Calculated properties

## ordered Sc0.5In0.5N (space group P-3m1), neutral N vacancy defect (Vac(N)) (next to 6 Sc), relative to the pure elements, supercell of 36 atoms
PBEsol results
ΔEf: 3.76 eV

## InAlO3 (space group P63/mmc), neutral Al vacancy, 30-atom cell, from the pure elements
PBE results
ΔEf: 11.35 eV

## ordered Sn0.0625Si0.4375Ge0.5 (space group Pm), neutral Si-on-Ge antisite defect (Si(Ge)) (site 7 of 8), relative to the pure elements, supercell of 32 atoms
PBEsol results
ΔEf: 0.01 eV

## ordered Hf0.2Ti0.8N (space group R-3m), neutral Ti vacancy defect (Vac(Ti)) (site 1 of 2), relative to the pure elements, supercell of 40 atoms
MACE-MPA-0 (machine-learned potential) results
ΔEf: 3.52 eV

## Ga2AlNAs2 (space group Pm), neutral interstitial Al (Al(i)), relative to the pure elements, supercell of 24 atoms
r2SCAN results
ΔEf: 1.98 eV

## monoclinic GaAlO3, neutral Ga vacancy defect (Vac(Ga)), relative to the pure elements, supercell of 30 atoms
PBE results
ΔEf: 9.32 eV

## TiSi (space group Cmmm), neutral H interstitial, 32-atom cell, Si-rich
r2SCAN results
ΔEf: 0.73 eV

## Mg5Zn2O7 (space group C2/m), neutral O vacancy defect (Vac(O)) (next to 4 Mg and 2 Zn), relative to the pure elements, supercell of 42 atoms
SevenNet-0 (machine-learned potential) results
ΔEf: 5.90 eV

## MoCoNi3Si7 (space group R3m), neutral Mo-on-Si antisite defect (Mo(Si)) (site 7 of 7), relative to the pure elements, supercell of 36 atoms
PBEsol results
ΔEf: 1.33 eV

## sodium metaantimonite (space group C2/c), neutral Na vacancy defect (Vac(Na)), relative to the pure elements, supercell of 32 atoms
r2SCAN results
ΔEf: 3.49 eV

## HfTa3C4 (space group R-3m), neutral Hf vacancy defect (Vac(Hf)), relative to the pure elements, supercell of 32 atoms
PET-OMAD-S (machine-learned potential) results
ΔEf: 6.36 eV

## MgCd3HgTe5 (space group Imm2), neutral Te vacancy defect (Vac(Te)) (site 3 of 5), relative to the pure elements, supercell of 30 atoms
PBE results
ΔEf: 2.79 eV

## ZrTiPt2Si4 (space group Pm), neutral Zr vacancy, 32-atom cell, from the pure elements
MACE-MPA-0 (machine-learned potential) results
ΔEf: 2.53 eV

## Cu2ZnGeTe4 (space group I-4), neutral Ge-on-Zn antisite, under +0.8% of biaxial strain in the (001) plane, 40-atom cell, from the pure elements
PBEsol results
ΔEf: 1.58 eV

## ordered Ge0.875Si0.125 (space group R3), neutral Ge vacancy defect (Vac(Ge)) (site 2 of 3), Ge-rich case, periodic cell with 32 atoms
PET-MAD-S 1.6 (machine-learned potential) results
ΔEf: 1.45 eV

## TiSiC2 (space group P63mc), neutral C vacancy (next to 3 Si and 1 Ti), 32-atom cell, from the pure elements
LDA results
remark: doubtful: it includes the strain energy of another functional's geometry
ΔEf: 2.16 eV

## WMo3Se8 (space group P-6m2), neutral W-on-Mo antisite (site 1 of 2), 48-atom cell, from the pure elements
r2SCAN+D3(BJ) results
ΔEf: 0.38 eV

## ordered Ge0.5Si0.5O2 (space group Pmmm), neutral Si-on-Ge antisite defect (Si(Ge)) (site 2 of 2), relative to the pure elements, supercell of 36 atoms
PBEsol+D3 results
remark: doubtful: it includes the strain energy of another functional's geometry
ΔEf: -3.06 eV

## In2GaAl2Sb5 (space group Cm), neutral In-on-Sb antisite defect (In(Sb)) (next to 3 Al and 1 In), relative to the pure elements, supercell of 30 atoms
LDA results
remark: doubtful: it includes the strain energy of another functional's geometry
ΔEf: 1.74 eV

## GeSb2SeTe3 (space group R3m), neutral Sb interstitial, 28-atom cell, from the pure elements
r2SCAN results
remark: doubtful: it includes the strain energy of another functional's geometry
ΔEf: 1.01 eV

## ordered Sn0.5Ge0.25Si0.25 (space group R3m), neutral Sn-on-Ge antisite defect (Sn(Ge)), relative to the pure elements, supercell of 28 atoms
PBE results
ΔEf: 0.16 eV

## ordered InAs0.5Sb0.5 (space group R3m), neutral In-on-As antisite defect (In(As)) (site 1 of 2), relative to the pure elements, supercell of 32 atoms
PBE results
remark: doubtful: it includes the strain energy of another functional's geometry
ΔEf: 1.85 eV

## boron nitride (space group Fmm2), neutral Li interstitial (Li(i)), N-rich case, periodic cell with 24 atoms
PBE results
remark: doubtful: it includes the strain energy of another functional's geometry
ΔEf: 1.92 eV

## TlAuP2 (space group R3m), neutral P-on-Tl antisite defect (P(Tl)), relative to the pure elements, supercell of 28 atoms
r2SCAN+rVV10 results
remark: doubtful: it includes the strain energy of another functional's geometry
ΔEf: -1.77 eV